Task: estimate the LC-ωPBE-D3(BJ)/SMD//B3LYP-D4 result for the aqueous cleavage of the Si-Si bond of Si(OH)F2-SiH3 (a cluster model of silicon) by HF2⁻ (3 further explicit waters, etchant at 1 mol/L, associative path) (remark: this method missed its lab check).
Answer: Gibbs energy of the reactant complex relative to the separated reactants (25 °C) 21.2 kJ/mol, Gibbs energy of the first transition state relative to the separated reactants (Si-F forms and H transfer, 25 °C) 31.3 kJ/mol, Gibbs energy of the first intermediate relative to the separated reactants (adduct, 25 °C) 4.7 kJ/mol, Gibbs energy of the second transition state relative to the separated reactants (Si-F forms and 3 H transfers, 25 °C) 44.7 kJ/mol, Gibbs energy of the second intermediate relative to the separated reactants (adduct, 25 °C) 1.1 kJ/mol and Gibbs energy of the third transition state relative to the separated reactants (Si-Si breaks, 25 °C) 77.2 kJ/mol

Task: estimate the PBE0-D3(BJ)/SMD//B3LYP-D4 result for acid hydrolysis of the Si–O bond in the low-k organosilicate cluster model Si(CH3)(OH)2-OSi(OH)3 by aqueous H3O⁺ (associative pathway, 3 additional explicit waters, etchant concentration 1 mol/L) (remark: this method missed its lab check; probably too high, as the hydronium must stay beside the bond).
Answer: Gibbs energy of the reactant complex relative to the separated reactants (25 °C) 18.0 kJ/mol, Gibbs energy of the first transition state relative to the separated reactants (Si-O forms and H transfer, 25 °C) 90.4 kJ/mol, Gibbs energy of the intermediate relative to the separated reactants (adduct, 25 °C) 91.2 kJ/mol, Gibbs energy of the second transition state relative to the separated reactants (Si-O breaks and H transfer, 25 °C) 100.1 kJ/mol and Gibbs energy of the product complex relative to the separated reactants (25 °C) 40.8 kJ/mol

Q: What does ωB97M-V/SMD//B3LYP-D4 give for the Si–Si bond-breaking reaction in H2O solution between the HF2⁻ anion and the SiH-Si backbond of the H-saturated Si9 single-dimer cluster representing the Si(100) surface (direct reaction in 1 M etchant without forming an adduct, 3 extra explicit solvent waters) (remark: this method missed its lab check)?
A: The Gibbs energy of the reactant complex relative to the separated reactants (25 °C) is 30.9 kJ/mol, the Gibbs energy of the first transition state relative to the separated reactants (Si-F forms and Si-Si breaks, 25 °C) is 108.2 kJ/mol, the Gibbs energy of the intermediate relative to the separated reactants (with the bond broken and a new group on the center, 25 °C) is 86.7 kJ/mol, the Gibbs energy of the second transition state relative to the separated reactants (2 H transfers, 25 °C) is 106.4 kJ/mol and the Gibbs energy of the product complex relative to the separated reactants (25 °C) is -58.0 kJ/mol.

Task: estimate the PBE0-D3(BJ)/SMD//B3LYP-D4 result for Si–N scission by HF(aq) at Si(NH2)2-NH in cyclo-Si(NH2)2NH(SiH2NH) (Si3N4 cluster model) (associative pathway, 3 additional explicit waters, etchant concentration 1 mol/L) (remark: this method missed its lab check).
Answer: Gibbs energy of the reactant complex relative to the separated reactants (25 °C) 1.9 kJ/mol, Gibbs energy of the first transition state relative to the separated reactants (Si-F forms, 25 °C) 12.4 kJ/mol, Gibbs energy of the first intermediate relative to the separated reactants (adduct, 25 °C) -46.4 kJ/mol, Gibbs energy of the second transition state relative to the separated reactants (H transfer, 25 °C) -31.0 kJ/mol, Gibbs energy of the second intermediate relative to the separated reactants (adduct, 25 °C) -38.1 kJ/mol and Gibbs energy of the third transition state relative to the separated reactants (Si-N breaks and H transfer, 25 °C) -37.6 kJ/mol

Q: What does r2SCAN-D4/SMD//B3LYP-D4 give for the aqueous cleavage of the Si-O bond of Si(OH)3-OSi(OH)3 (a cluster model of SiO2) by HF2⁻ (2 further explicit waters, etchant at 1 mol/L, associative path) (remark: this method missed its lab check)?
A: The Gibbs energy of the reactant complex relative to the separated reactants (25 °C) is -21.0 kJ/mol, the Gibbs energy of the first transition state relative to the separated reactants (Si-F forms, 25 °C) is 25.9 kJ/mol, the Gibbs energy of the intermediate relative to the separated reactants (adduct, 25 °C) is 8.6 kJ/mol, the Gibbs energy of the second transition state relative to the separated reactants (Si-O breaks and H transfer, 25 °C) is 18.7 kJ/mol and the Gibbs energy of the product complex relative to the separated reactants (25 °C) is -15.0 kJ/mol.

Q: What does r2SCAN-D4/SMD//B3LYP-D4 give for the reaction GeH(SiH3)(OH)-H + F⁻ (Ge-H cleavage, aqueous, SiGe cluster model) (associative pathway, 3 additional explicit waters, etchant concentration 1 mol/L) (remark: this method missed its lab check)?
A: The Gibbs energy of the reactant complex relative to the separated reactants (25 °C) is 20.0 kJ/mol, the Gibbs energy of the first intermediate relative to the separated reactants (adduct, 25 °C) is 40.0 kJ/mol, the Gibbs energy of the second intermediate relative to the separated reactants (with the bond broken and a new group on the center, 25 °C) is 127.5 kJ/mol, the Gibbs energy of the third transition state relative to the separated reactants (H transfer, 25 °C) is 121.7 kJ/mol and the Gibbs energy of the product complex relative to the separated reactants (25 °C) is 20.5 kJ/mol.

Task: estimate the LC-ωPBE-D3(BJ)/SMD//B3LYP-D4 result for the aqueous oxidation of the Ge-Ge bond of GeH2(GeH3)-GeH3 (a cluster model of germanium) by peracetic acid with HF (+3 explicit H2O, [preassociated etchant] = 1 M, one-step oxidation) (remark: this method missed its lab check).
Answer: Gibbs energy of the reactant complex relative to the separated reactants (25 °C) 21.1 kJ/mol, Gibbs energy of the transition state relative to the separated reactants (2 Ge-O bonds form, Ge-Ge breaks, O-O breaks and H transfer, 25 °C) 178.9 kJ/mol and Gibbs energy of the product complex relative to the separated reactants (25 °C) -344.2 kJ/mol

Q: What does r2SCAN-D4/SMD//B3LYP-D4 give for the aqueous cleavage of the Ga-N bond of [Ga(OH)3-NH2]⁻ (a cluster model of GaN in an alkali) by acid hydrolysis with H3O⁺ (microsolvated by 3 additional H2O, c(etchant) = 1 mol/L, bond hydrolysis) (remark: this method missed its lab check; includes the metal's uptake of water; the metal may hold too few waters)?
A: The Gibbs energy of the reactant complex relative to the separated reactants (25 °C) is -101.4 kJ/mol, the Gibbs energy of the transition state relative to the separated reactants (Ga-N breaks, 25 °C) is -64.9 kJ/mol and the Gibbs energy of the product complex relative to the separated reactants (25 °C) is -102.9 kJ/mol.

Q: What does r2SCAN-D4/SMD//B3LYP-D4 give for HF-assisted hydrolysis of the Si–O bond in the SiO2 cluster model SiF3-OSi(OH)3 in aqueous solution (associative pathway, 3 additional explicit waters, etchant concentration 1 mol/L) (remark: this method missed its lab check)?
A: The Gibbs energy of the reactant complex relative to the separated reactants (25 °C) is 10.7 kJ/mol, the Gibbs energy of the first transition state relative to the separated reactants (Si-O forms and H transfer, 25 °C) is 22.1 kJ/mol, the Gibbs energy of the first intermediate relative to the separated reactants (adduct, 25 °C) is 13.7 kJ/mol, the Gibbs energy of the second intermediate relative to the separated reactants (adduct, 25 °C) is 4.1 kJ/mol, the Gibbs energy of the third intermediate relative to the separated reactants (adduct, 25 °C) is 22.0 kJ/mol and the Gibbs energy of the fourth transition state relative to the separated reactants (Si-O breaks, 25 °C) is 29.2 kJ/mol.

Task: estimate the LC-ωPBE-D3(BJ)/SMD//B3LYP-D4 result for the aqueous cleavage of the Si-N bond of Si(NHSiH3)(OH)2-NHSiH3 (a cluster model of silicon nitride) by H3PO4 (3 further explicit waters, etchant at 1 mol/L, associative path) (remark: this method missed its lab check).
Answer: Gibbs energy of the reactant complex relative to the separated reactants (25 °C) 20.7 kJ/mol, Gibbs energy of the first transition state relative to the separated reactants (Si-O forms, 25 °C) 42.9 kJ/mol, Gibbs energy of the intermediate relative to the separated reactants (adduct, 25 °C) -1.0 kJ/mol, Gibbs energy of the second transition state relative to the separated reactants (Si-N breaks, 25 °C) 19.4 kJ/mol and Gibbs energy of the product complex relative to the separated reactants (25 °C) -37.9 kJ/mol

Q: What does ωB97M-V/SMD//B3LYP-D4 give for neutral Sn–O bond hydrolysis in Sn(OH)3–OSn(OH)3 (SnO2 cluster model) in water (extra explicit H2O: 3, medium: pure water, reaction: hydrolysis) (remark: this method missed its lab check; includes the metal's uptake of water; the metal may hold too few waters; forms with a further bridge, which can be much lower, were left out)?
A: The Gibbs energy of the reactant complex relative to the separated reactants (25 °C) is -77.9 kJ/mol, the Gibbs energy of the transition state relative to the separated reactants (Sn-O breaks, 25 °C) is -32.7 kJ/mol and the Gibbs energy of the product complex relative to the separated reactants (25 °C) is -36.4 kJ/mol.

Q: What does ωB97M-V/C-PCM//B3LYP-D4 give for the aqueous cleavage of the Ge-Ge bond of Ge(GeH3)(OH)2-GeH3 (a cluster model of germanium) by acid hydrolysis with H3O⁺ (direct reaction in 1 M etchant without forming an adduct, 3 extra explicit solvent waters) (remark: this method missed its lab check; probably too high, as the hydronium must stay beside the bond)?
A: The Gibbs energy of the reactant complex relative to the separated reactants (25 °C) is 18.8 kJ/mol, the Gibbs energy of the transition state relative to the separated reactants (Ge-O forms, Ge-Ge breaks and H transfer, 25 °C) is 186.9 kJ/mol and the Gibbs energy of the product complex relative to the separated reactants (25 °C) is 32.3 kJ/mol.

Task: estimate the ωB97M-V/SMD//B3LYP-D4 result for Si–N bond cleavage by HF together with H3O⁺ in the silicon nitride cluster model Si(NHSiH3)2F-NHSiH3 in aqueous solution (3 additional explicit water molecules, 1 M preassociated etchant, associative pathway) (remark: this method missed its lab check).
Answer: Gibbs energy of the reactant complex relative to the separated reactants (25 °C) 20.8 kJ/mol, Gibbs energy of the first transition state relative to the separated reactants (Si-F forms, 25 °C) 30.4 kJ/mol, Gibbs energy of the first intermediate relative to the separated reactants (adduct, 25 °C) -11.8 kJ/mol, Gibbs energy of the second intermediate relative to the separated reactants (adduct, 25 °C) -13.2 kJ/mol, Gibbs energy of the second transition state relative to the separated reactants (H transfer, 25 °C) -11.5 kJ/mol and Gibbs energy of the third intermediate relative to the separated reactants (adduct, 25 °C) -26.2 kJ/mol

Q: What does ωB97M-V/C-PCM//B3LYP-D4 give for the aqueous cleavage of the Ge-O bond of Ge(OH)F2-OGe(OH)3 (a cluster model of GeO2) by water (3 further explicit waters, in pure water, associative path) (remark: this method missed its lab check)?
A: The Gibbs energy of the reactant complex relative to the separated reactants (25 °C) is 9.3 kJ/mol, the Gibbs energy of the first transition state relative to the separated reactants (Ge-O forms, 25 °C) is 5.5 kJ/mol, the Gibbs energy of the first intermediate relative to the separated reactants (adduct, 25 °C) is 0.6 kJ/mol, the Gibbs energy of the second transition state relative to the separated reactants (Ge-O forms, 25 °C) is 3.4 kJ/mol, the Gibbs energy of the second intermediate relative to the separated reactants (adduct, 25 °C) is -13.8 kJ/mol and the Gibbs energy of the third intermediate relative to the separated reactants (adduct, 25 °C) is 10.4 kJ/mol.

Q: What does LC-ωPBE-D3(BJ)/SMD//B3LYP-D4 give for the aqueous cleavage of the Si-H bond of SiH(SiH3)2-H (a cluster model of silicon) by OH⁻ with N(CH3)4⁺ (3 additional explicit water molecules, 1 M preassociated etchant, associative pathway) (remark: this method missed its lab check)?
A: The Gibbs energy of the reactant complex relative to the separated reactants (25 °C) is 22.8 kJ/mol, the Gibbs energy of the first transition state relative to the separated reactants (Si-O forms, 25 °C) is 53.4 kJ/mol, the Gibbs energy of the first intermediate relative to the separated reactants (adduct, 25 °C) is 41.3 kJ/mol, the Gibbs energy of the second intermediate relative to the separated reactants (with the bond broken and a new group on the center, 25 °C) is 57.2 kJ/mol and the Gibbs energy of the product complex relative to the separated reactants (25 °C) is -45.9 kJ/mol.

Q: What does ωB97M-V/C-PCM//B3LYP-D4 give for the aqueous cleavage of the Si-O bond of Si(CH3)2(OH)-OSi(OH)3 (a cluster model of a low-k organosilicate) by acid hydrolysis with H3O⁺ (3 further explicit waters, etchant at 1 mol/L, associative path) (remark: this method missed its lab check; probably too high, as the hydronium must stay beside the bond)?
A: The Gibbs energy of the reactant complex relative to the separated reactants (25 °C) is 19.4 kJ/mol, the Gibbs energy of the intermediate relative to the separated reactants (adduct, 25 °C) is 84.4 kJ/mol, the Gibbs energy of the second transition state relative to the separated reactants (Si-O breaks, 25 °C) is 93.4 kJ/mol and the Gibbs energy of the product complex relative to the separated reactants (25 °C) is 58.2 kJ/mol.

Q: What does PBE0-D3(BJ)/SMD//B3LYP-D4 give for Si-O hydrolysis of Si(OH)3-OZr(OH)3 (Zr silicate cluster) aided by H3PO4(aq) (associative pathway, 3 additional explicit waters, etchant concentration 1 mol/L) (remark: this method missed its lab check; includes the metal's uptake of water; the metal may hold too few waters; forms with a further bridge, which can be much lower, were left out)?
A: The Gibbs energy of the reactant complex relative to the separated reactants (25 °C) is -55.5 kJ/mol, the Gibbs energy of the first transition state relative to the separated reactants (Si-O forms, 25 °C) is 26.0 kJ/mol, the Gibbs energy of the first intermediate relative to the separated reactants (adduct, 25 °C) is 16.1 kJ/mol, the Gibbs energy of the second intermediate relative to the separated reactants (adduct, 25 °C) is 15.9 kJ/mol, the Gibbs energy of the third transition state relative to the separated reactants (Si-O breaks, 25 °C) is 33.2 kJ/mol and the Gibbs energy of the product complex relative to the separated reactants (25 °C) is -58.9 kJ/mol.

Q: What does ωB97M-V/SMD//B3LYP-D4 give for the breaking of the silicon-silicon bond in Si(OH)3-SiH3 (a molecular model of silicon) by HF under aqueous conditions (1 further explicit water, etchant at 1 mol/L, associative path) (remark: this method missed its lab check)?
A: The Gibbs energy of the reactant complex relative to the separated reactants (25 °C) is 19.3 kJ/mol, the Gibbs energy of the first transition state relative to the separated reactants (Si-F forms and 2 H transfers, 25 °C) is 75.5 kJ/mol, the Gibbs energy of the intermediate relative to the separated reactants (adduct, 25 °C) is 15.0 kJ/mol, the Gibbs energy of the second transition state relative to the separated reactants (Si-Si breaks and H transfer, 25 °C) is 95.3 kJ/mol and the Gibbs energy of the product complex relative to the separated reactants (25 °C) is -117.2 kJ/mol.

Q: What does ωB97M-V/SMD//B3LYP-D4 give for Si–Si bond cleavage by water in the Si cluster model Si(SiH3)2(OH)-SiH3 in the aqueous phase (pure water, 6 explicit water molecules added, via the associative pathway) (remark: this method missed its lab check)?
A: The Gibbs energy of the reactant complex relative to the separated reactants (25 °C) is 13.8 kJ/mol, the Gibbs energy of the first transition state relative to the separated reactants (Si-O forms and 2 H transfers, 25 °C) is 92.7 kJ/mol, the Gibbs energy of the first intermediate relative to the separated reactants (adduct, 25 °C) is 90.5 kJ/mol, the Gibbs energy of the second transition state relative to the separated reactants (Si-Si breaks and H transfer, 25 °C) is 95.4 kJ/mol, the Gibbs energy of the second intermediate relative to the separated reactants (with the bond broken and a new group on the center, 25 °C) is 84.4 kJ/mol and the Gibbs energy of the product complex relative to the separated reactants (25 °C) is -75.2 kJ/mol.

Q: What does PBE0-D3(BJ)/SMD//B3LYP-D4 give for the aqueous cleavage of the In-N bond of [In(OH)3-NH2]⁻ (a cluster model of InN in an alkali) by water (extra explicit H2O: 3, medium: pure water, reaction: hydrolysis) (remark: this method missed its lab check; includes the metal's uptake of water; the metal may hold too few waters)?
A: The Gibbs energy of the reactant complex relative to the separated reactants (25 °C) is -57.4 kJ/mol, the Gibbs energy of the transition state relative to the separated reactants (In-N breaks, 25 °C) is -31.7 kJ/mol and the Gibbs energy of the product complex relative to the separated reactants (25 °C) is -39.9 kJ/mol.

Task: estimate the LC-ωPBE-D3(BJ)/SMD//B3LYP-D4 result for water attack facilitated by H3PO4(aq) on the SiN_x model cluster Si(NH2)2(OH)-NHSiH3 with rupture of the Si–N bond (associative pathway, 3 additional explicit waters, etchant concentration 1 mol/L) (remark: this method missed its lab check).
Answer: Gibbs energy of the reactant complex relative to the separated reactants (25 °C) -14.5 kJ/mol, Gibbs energy of the first intermediate relative to the separated reactants (adduct, 25 °C) -47.2 kJ/mol, Gibbs energy of the second transition state relative to the separated reactants (2 H transfers, 25 °C) -35.3 kJ/mol, Gibbs energy of the second intermediate relative to the separated reactants (adduct, 25 °C) -67.9 kJ/mol, Gibbs energy of the third transition state relative to the separated reactants (Si-O forms, 25 °C) -33.2 kJ/mol and Gibbs energy of the third intermediate relative to the separated reactants (adduct, 25 °C) -47.4 kJ/mol

Task: estimate the PBE0-D3(BJ)/SMD//B3LYP-D4 result for H3PO4-assisted hydrolysis of the Si–N bond in the silicon oxynitride cluster model Si(OSiH3)(NH2)2-NHSiH3 in aqueous solution (associative pathway, 3 additional explicit waters, etchant concentration 1 mol/L) (remark: this method missed its lab check).
Answer: Gibbs energy of the reactant complex relative to the separated reactants (25 °C) -7.1 kJ/mol, Gibbs energy of the first intermediate relative to the separated reactants (adduct, 25 °C) -23.0 kJ/mol, Gibbs energy of the second transition state relative to the separated reactants (2 H transfers, 25 °C) -19.4 kJ/mol, Gibbs energy of the second intermediate relative to the separated reactants (adduct, 25 °C) -54.4 kJ/mol, Gibbs energy of the third transition state relative to the separated reactants (Si-O forms, 25 °C) -4.6 kJ/mol and Gibbs energy of the third intermediate relative to the separated reactants (adduct, 25 °C) -39.9 kJ/mol

Q: What does LC-ωPBE-D3(BJ)/SMD//B3LYP-D4 give for the aqueous cleavage of the Si-As bond of SiH2(OH)-AsH2 (a cluster model of arsenic-doped silicon) by OH⁻ (associative pathway, 3 additional explicit waters, etchant concentration 1 mol/L) (remark: this method missed its lab check)?
A: The Gibbs energy of the reactant complex relative to the separated reactants (25 °C) is -8.7 kJ/mol, the Gibbs energy of the first transition state relative to the separated reactants (Si-O forms and H transfer, 25 °C) is 45.6 kJ/mol, the Gibbs energy of the first intermediate relative to the separated reactants (adduct, 25 °C) is 7.8 kJ/mol, the Gibbs energy of the second intermediate relative to the separated reactants (with the bond broken and a new group on the center, 25 °C) is -26.3 kJ/mol, the Gibbs energy of the third transition state relative to the separated reactants (H transfer, 25 °C) is -8.5 kJ/mol and the Gibbs energy of the product complex relative to the separated reactants (25 °C) is -65.6 kJ/mol.

Task: estimate the PBE0-D3(BJ)/SMD//B3LYP-D4 result for Si–N bond cleavage by H3PO4 together with H3O⁺ in the silicon nitride cluster model Si(NH2)3-NHSiH3 in aqueous solution (3 additional explicit water molecules, 1 M preassociated etchant, associative pathway) (remark: this method missed its lab check).
Answer: Gibbs energy of the reactant complex relative to the separated reactants (25 °C) -56.6 kJ/mol, Gibbs energy of the first transition state relative to the separated reactants (Si-O forms, 25 °C) -35.0 kJ/mol, Gibbs energy of the first intermediate relative to the separated reactants (adduct, 25 °C) -113.6 kJ/mol, Gibbs energy of the second transition state relative to the separated reactants (H transfer, 25 °C) -102.5 kJ/mol, Gibbs energy of the second intermediate relative to the separated reactants (adduct, 25 °C) -111.0 kJ/mol and Gibbs energy of the third transition state relative to the separated reactants (Si-O forms, 25 °C) -82.1 kJ/mol

Q: What does ωB97M-V/SMD//B3LYP-D4 give for the aqueous cleavage of the Al-N bond of [Al(OH)3-NH2]⁻ (a cluster model of AlN in an alkali) by HCl (3 further explicit waters, etchant at 1 mol/L, its parts already together, a path on which the metal first binds the new group) (remark: this method missed its lab check; includes the metal's uptake of water; the metal may hold too few waters)?
A: The Gibbs energy of the reactant complex relative to the separated reactants (25 °C) is -109.7 kJ/mol, the Gibbs energy of the first transition state relative to the separated reactants (Al-Cl forms, 25 °C) is -100.7 kJ/mol, the Gibbs energy of the intermediate relative to the separated reactants (with the bond whole and a new group other than water on the metal, 25 °C) is -109.1 kJ/mol, the Gibbs energy of the second transition state relative to the separated reactants (Al-N breaks, 25 °C) is -70.1 kJ/mol and the Gibbs energy of the product complex relative to the separated reactants (25 °C) is -87.9 kJ/mol.

Task: estimate the r2SCAN-D4/SMD//B3LYP-D4 result for the aqueous cleavage of the Si-N bond of Si(NH2)3-NH2 (a cluster model of silicon nitride) by OH⁻ with N(CH3)4⁺ (3 further explicit waters, etchant at 1 mol/L, its parts already together, associative path) (remark: this method missed its lab check).
Answer: Gibbs energy of the reactant complex relative to the separated reactants (25 °C) 20.8 kJ/mol, Gibbs energy of the first transition state relative to the separated reactants (Si-O forms, 25 °C) 64.3 kJ/mol, Gibbs energy of the first intermediate relative to the separated reactants (adduct, 25 °C) 39.2 kJ/mol, Gibbs energy of the second intermediate relative to the separated reactants (adduct, 25 °C) 10.0 kJ/mol, Gibbs energy of the third transition state relative to the separated reactants (Si-N breaks, 25 °C) 11.1 kJ/mol and Gibbs energy of the product complex relative to the separated reactants (25 °C) -43.4 kJ/mol

Q: What does LC-ωPBE-D3(BJ)/SMD//B3LYP-D4 give for the breaking of the silicon-silicon bond in Si(SiH3)3-SiH3 (a molecular model of silicon) by HF under aqueous conditions (associative pathway, 3 additional explicit waters, etchant concentration 1 mol/L) (remark: this method missed its lab check)?
A: The Gibbs energy of the reactant complex relative to the separated reactants (25 °C) is 31.9 kJ/mol, the Gibbs energy of the first transition state relative to the separated reactants (Si-F forms, 25 °C) is 132.1 kJ/mol, the Gibbs energy of the intermediate relative to the separated reactants (adduct, 25 °C) is 117.1 kJ/mol, the Gibbs energy of the second transition state relative to the separated reactants (Si-Si breaks and 2 H transfers, 25 °C) is 156.8 kJ/mol and the Gibbs energy of the product complex relative to the separated reactants (25 °C) is -9.5 kJ/mol.

Task: estimate the PBE0-D3(BJ)/SMD//B3LYP-D4 result for Ge–O bond cleavage in Ge(OH)3-OGe(OH)3 (a cluster model of GeO2) by H2PO4⁻ in aqueous solution (associative pathway, 3 additional explicit waters, etchant concentration 1 mol/L) (remark: this method missed its lab check).
Answer: Gibbs energy of the reactant complex relative to the separated reactants (25 °C) -22.8 kJ/mol, Gibbs energy of the first transition state relative to the separated reactants (Ge-O forms, 25 °C) 5.0 kJ/mol, Gibbs energy of the first intermediate relative to the separated reactants (adduct, 25 °C) -8.8 kJ/mol, Gibbs energy of the second transition state relative to the separated reactants (H transfer, 25 °C) 20.4 kJ/mol, Gibbs energy of the second intermediate relative to the separated reactants (adduct, 25 °C) 17.2 kJ/mol and Gibbs energy of the product complex relative to the separated reactants (25 °C) -11.2 kJ/mol

Task: estimate the ωB97M-V/C-PCM//B3LYP-D4 result for neutral In–O bond hydrolysis in InF2(H2O)–OIn(OH)2(H2O) (In2O3 cluster model) in water (extra explicit H2O: 3, medium: pure water, reaction: hydrolysis) (remark: this method missed its lab check; includes the metal's uptake of water; the metal may hold too few waters; forms with a further bridge, which can be much lower, were left out).
Answer: Gibbs energy of the reactant complex relative to the separated reactants (25 °C) -78.4 kJ/mol, Gibbs energy of the transition state relative to the separated reactants (In-O breaks, 25 °C) -20.1 kJ/mol and Gibbs energy of the product complex relative to the separated reactants (25 °C) -52.1 kJ/mol

Task: estimate the ωB97M-V/C-PCM//B3LYP-D4 result for Si–N bond cleavage by HF together with H3O⁺ in the silicon nitride cluster model Si(NH2)3-NHSi(NH2)3 in aqueous solution (3 additional explicit water molecules, 1 M preassociated etchant, associative pathway) (remark: this method missed its lab check).
Answer: Gibbs energy of the reactant complex relative to the separated reactants (25 °C) -88.4 kJ/mol, Gibbs energy of the first transition state relative to the separated reactants (Si-F forms, 25 °C) -65.4 kJ/mol, Gibbs energy of the first intermediate relative to the separated reactants (adduct, 25 °C) -128.8 kJ/mol, Gibbs energy of the second transition state relative to the separated reactants (H transfer, 25 °C) -102.8 kJ/mol, Gibbs energy of the second intermediate relative to the separated reactants (adduct, 25 °C) -138.0 kJ/mol and Gibbs energy of the third transition state relative to the separated reactants (Si-O forms, 25 °C) -84.1 kJ/mol

Task: estimate the PBE0-D3(BJ)/SMD//B3LYP-D4 result for the oxidation of the Si–Si bond in the silicon cluster model SiH2(OH)–SiH3 by aqueous peracetic acid (3 more waters included explicitly, 1 mol dm⁻³ etchant, oxidation proceeds stepwise) (remark: this method missed its lab check).
Answer: Gibbs energy of the reactant complex relative to the separated reactants (25 °C) 15.8 kJ/mol, Gibbs energy of the intermediate relative to the separated reactants (adduct, 25 °C) 70.1 kJ/mol, Gibbs energy of the second transition state relative to the separated reactants (Si-O forms, Si-Si breaks and O-O breaks, 25 °C) 74.0 kJ/mol and Gibbs energy of the product complex relative to the separated reactants (25 °C) -499.6 kJ/mol

Q: What does ωB97M-V/C-PCM//B3LYP-D4 give for the oxidative attack of peracetic acid on the Si–Ge bond of SiH(SiH3)2–GeH3 (a cluster mimicking SiGe) in aqueous medium (microsolvated by 3 additional waters, 1 mol/L etchant, concerted oxidation) (remark: this method missed its lab check)?
A: The Gibbs energy of the reactant complex relative to the separated reactants (25 °C) is 34.3 kJ/mol, the Gibbs energy of the transition state relative to the separated reactants (Si-O forms, Ge-O forms, Si-Ge breaks, O-O breaks and 2 H transfers, 25 °C) is 137.3 kJ/mol and the Gibbs energy of the product complex relative to the separated reactants (25 °C) is -375.8 kJ/mol.